Calculated properties

compound, space group, case, functional, result
AlZnRhNi, F-43m, -, DFT (r2SCAN), NN Ni–Al separation 2.53 angstrom; NN Ni–Zn separation 2.53 angstrom; NN Rh–Zn separation 2.53 angstrom
AgGd2RbS4, Cmcm, -, r²SCAN+rVV10, energy above the ground-state hull 13 meV/atom; E_coh 4.95 eV per atom; density 5.33 g/cm3
CsMgAuSe2, Cmme, -, r²SCAN+rVV10, calculated smallest direct gap 2.45 eV; bandgap calculated with spin–orbit coupling (SOC) 2.25 eV
Be2MgRb2Se4, C2/m, -, DFT (r2SCAN), Mg quadrupolar coupling constant C_Q (absolute value) 11.3 MHz; frequency of the uppermost Mg NQR line 3.40 MHz; V_zz(Be) -0.26 ×10²¹ V/m²; η_Q(Be) 0.17; Be quadrupolar coupling constant C_Q (absolute value) 0.331 MHz; frequency of the uppermost Be NQR line 0.166 MHz
In7Cl9, Pa-3, -, r²SCAN+rVV10, average volume per atom 27 A^3/atom
TaKB2O6, Pmn21, -, DFT (r2SCAN), electron effective mass m_e* along the b direction 0.65 m₀; electron effective mass along c 1.9 m₀; electron effective mass along [100] 3.2 m₀
C5H8O3S2, P21/c, -, r²SCAN+rVV10, electron density-of-states effective mass 3.3 m₀; effective density of states in the conduction band at 300 K 1.5e+20 per cm³; energy distance from the lowest conduction band to the next 0.00 eV; hole eff. mass 4.0 m₀; hole DOS effective mass 10 m₀; hole effective density of states (Nv) at 300 K 8.5e+20 per cm³
BaMgAu4Sn2, R-3m, 119Sn Mössbauer spectrum, DFT (r2SCAN), Sn Mössbauer shift δ (w.r.t. CaSnO3 or SnO2) 2.14 mm/s; quadrupole splitting (QS) at the Sn site 0.04 mm/s; V_zz(Sn) -0.45 ×10²¹ V/m²; η_Q(Sn) 0.00
Ga4La3Ge2, C2/m, -, DFT (r2SCAN), average volume per atom 24 A^3/atom
Au2AgPdCa4, R-3m, -, DFT (r2SCAN), real part of the dielectric function at 633 nm -9.0; imaginary part of the relative permittivity at 633 nm 11
TiGdSbO6, P312, -, DFT (r2SCAN), hole effective density of states (Nv) at 300 K 5.5e+20 per cm³; energy separation to the next valence band of the same spin 0.00 eV; energy spacing ΔE between the α- and β-spin valence-band tops 0.06 eV
RhNiTiGe, I-4m2, -, DFT (r2SCAN), real part of the dielectric function at 633 nm 11; imaginary part of the relative permittivity at 633 nm 25
Zn5Rh2Sr5, C2/m, -, DFT (r2SCAN), elastic tensor component C11 49.2 GPa; elastic tensor component C12 25.1 GPa; elastic tensor component C13 16.5 GPa; elastic tensor component C22 58.9 GPa; elastic tensor component C23 22.5 GPa; elastic tensor component C33 53.8 GPa
V3Hf3N, Fd-3m, -, DFT (r2SCAN), calculated bandgap 0.0 eV
CsGd(SO4)2, R32, -, DFT (r2SCAN), average volume per atom 17 A^3/atom
AlCuGe2S6, C2/c, -, DFT (r2SCAN), Cu 3d PDOS per atom integrated over occupied states 9.7; barycentre of the filled part of the Cu 3d band referenced to the valence band edge E_v -1.37 eV; Al 3p PDOS per atom integrated over occupied states 1.6; Ge 4s PDOS per atom integrated over occupied states 1.2; barycentre of the filled part of the Ge 4s band referenced to the valence band edge E_v -10.52 eV; Ge 4p PDOS per atom integrated over occupied states 2.1
Pt3BaSi, P4mm, -, DFT (r2SCAN), E_form -0.9 eV per atom
Ta2Ru3Ge, P4/mmm, -, DFT (r2SCAN), worst-axis ρ_0λ 33.2 ×10⁻¹⁶ Ω m²
OsKRbF6, P312, -, DFT (r2SCAN), energy spacing ΔE between the α- and β-spin valence-band tops 0.61 eV
HfH2Po, R3m, -, hybrid DFT (HSE06), calculated smallest direct gap 1.13 eV; bandgap calculated with spin–orbit coupling (SOC) 0.24 eV; calculated minimum direct band gap with spin-orbit coupling 0.58 eV
MnBaO4, P212121, -, r²SCAN + SOC, orbital moment μ_L of Mn for b-axis magnetisation -0.008 Bohr magnetons; Mn orbital magnetic moment (spin quantization axis along a) -0.012 Bohr magnetons
AlZrSc2, I4/mmm, -, DFT (r2SCAN), unscreened Drude ħω_p 2.51 eV; minimum unscreened plasma energy over polarizations 2.25 eV; lowest bulk plasmon energy 14.43 eV; plasmonic figure of merit −ε′/ε″ at 633 nm 0.00; solar energy absorption of an opaque layer 42 %; daylight transmittance of a 10 nm film 21 %
ZrMn2O6, C2/m, -, r²SCAN+U, shear modulus of elasticity 97.9 GPa; Young's modulus 252 GPa; Poisson's ratio 0.29; density 5.04 g/cm3; B 195 GPa; universal anisotropy index A^U 1.1
CrCaF5, P212121, -, r²SCAN+U, E_form -3.5 eV per atom
Ba4SiI3, P2/c, -, r²SCAN+rVV10, V_zz(Si) 0.37 ×10²¹ V/m²; η_Q(Si) 0.79
SrCoRhAs2, I-4m2, -, DFT (r2SCAN), mean combined spin moment of each Co atom and the polarization it induces 1.48 Bohr magnetons
MnCsN2, Cmce, -, r²SCAN + SOC, Mn orbital magnetic moment (spin quantization axis along a) -0.009 Bohr magnetons; orbital moment μ_L of Mn for b-axis magnetisation -0.009 Bohr magnetons
SnZn2Au, Cm, -, DFT (r2SCAN), Au 5d PDOS per atom integrated over occupied states 9.7; band center ε_5d − E_F of occupied Au states -5.02 eV; Zn 3d PDOS per atom integrated over occupied states 10; band center ε_3d − E_F of occupied Zn states -7.68 eV; Sn 5s PDOS per atom integrated over occupied states 1.8; band center ε_5s − E_F of occupied Sn states -7.32 eV
Fe14CoZn, Cmmm, -, r²SCAN + SOC, MAE/V 0.22 MJ/m³; MAE 0.017 meV per magnetic atom; anisotropy field B_a 0.23 T; dimensionless magnetic hardness (κ) 0.22; BH_max limit 394 kJ/m³; magnetic polarization J (spin only) 2.38 T
Sr3Mg7Zn2, R-3m, -, DFT (r2SCAN), unscreened Drude ħω_p 4.01 eV; minimum unscreened plasma energy over polarizations 3.87 eV; lowest bulk plasmon energy 9.95 eV; plasmonic figure of merit −ε′/ε″ at 633 nm 1.3; solar energy absorption of an opaque layer 24 %; daylight transmittance of a 10 nm film 39 %
Pt2Ba4I, R-3m, -, r²SCAN+rVV10, E_form -1.0 eV per atom
B2 AgMg, Pm-3m, -, DFT (r2SCAN), imaginary dielectric function ε_2 (interband only) at 3 eV 3.6; imaginary dielectric function ε_2 (interband only) at 5 eV 2.3